First-principles data

| formula | space group | case | method | remark | result |
|---|---|---|---|---|---|
| NbCuZn2 | Cmmm | - | DFT-r2SCAN | - | V/N 14.2 Å^3/atom |
| RbYIn$_2$F$_6$ | R3 | under an applied pressure of 6 GPa | DFT-HSE06 | without LO-TO splitting | ω$_{max}$(Γ) 476 1/cm |
| ordered GaAs$_{0.8}$Sb$_{0.2}$ | R3m | under an applied pressure of 6 GPa | PET-OMAD-S (machine-learned potential) | - | lowest Γ-point phonon frequency excluding acoustic modes (imaginary reported as negative) 33.77 1/cm |
| Y$_2$HfTi$_3$Ir$_4$ | C222 | uniaxially strained by -0.8% along [100] | DFT-r2SCAN | - | density of states within about 0.2 eV of the Fermi energy 0.948 states/eV per atom; strain energy per atom 0.636 meV atom⁻¹; uniaxial stress (tension positive) -1.085 GPa |
| AuO$_2$F$_6$ | P$\bar{1}$ | - | rVV10 | - | net magnetic moment μ 0.11 μ_B/atom |
| RbCaSbI$_6$ | P312 | - | DFT (LDA) | doubtful: it relaxed to a cell whose proportions differ from the given one's by over 8% | calculated band-gap energy 2.30 eV |
| LiCa$_2$AgBr$_6$ | R3 | uniaxially strained by +1.5% along [1$\bar{1}$00] | DFT-r2SCAN | - | lowest Γ-point phonon frequency excluding acoustic modes (imaginary reported as negative) 43.61 1/cm |
| Rb$_2$TeCl$_4$I$_2$ | I4/m | - | DFT-PBEsol | - | hole effective mass m$_h$* harmonically averaged over directions 1.380 m_e; polycrystalline shear modulus in the Voigt-Reuss-Hill approximation 4.23 GPa; Young's modulus E in the Hill approximation 10.91 GPa; elastic modulus C$_{11}$ 14.52 GPa; elastic modulus C$_{12}$ 3.63 GPa |
| CdHg3ZnSe5 | R3m | - | Stillinger-Weber (force field) | - | compression modulus 55 GPa |
| TaMoNiPt | Pmmm | - | MN12-SX | - | calculated band-gap energy 0.00 eV |
| NaMgBN$_2$ | I$\bar{4}$m2 | - | DFT-r2SCAN | - | hole effective mass m$_h$* harmonically averaged over directions 1.466 m_e |
| Zr3TaC4 | Cmmm | - | DFT-r2SCAN | - | V/N 12.5 Å^3/atom |
| 1T-vanadium diselenide | P$\bar{3}$m1 | uniaxially strained by -2% along [0001] | r²SCAN+D3(BJ) | - | density of states within about 0.2 eV of the Fermi energy 0.534 states/eV per atom; average v$_F$ 1.825 10⁵ m/s; spin polarisation of the electronic states near the Fermi level 83.24 %; maximum spin magnetic moment on a single atom 1.304 Bohr magnetons; strain energy per atom 0.902 meV atom⁻¹; uniaxial stress (tension positive) -0.660 GPa |
| Hf$_3$TiCN$_3$ | I4mm | - | PET-OMat-S (machine-learned potential) | - | polycrystalline shear modulus in the Voigt-Reuss-Hill approximation 157.5 GPa; Young's modulus E in the Hill approximation 389.5 GPa; elastic modulus C$_{11}$ 516.3 GPa; elastic modulus C$_{12}$ 118.2 GPa; elastic modulus C$_{13}$ 118.5 GPa; elastic modulus C$_{33}$ 477.8 GPa |
| CrFeCoGe | F$\bar{4}$3m | - | DFT-PBEsol | doubtful | elastic modulus C$_{12}$ 171.2 GPa; elastic modulus C$_{44}$ 120.7 GPa; maximum spin magnetic moment on a single atom 2.328 Bohr magnetons; Poisson's ratio (Hill) 0.316; v$_L$ (polycrystal) 6.081 km/s; polycrystalline transverse sound velocity 3.156 km/s |
| LiLuPdSn | F$\bar{4}$3m | - | DFT-PBEsol | doubtful | relative permittivity ε$_r$ (electronic contribution, averaged over directions) 21.30; mean long-wavelength refractive index 4.615 |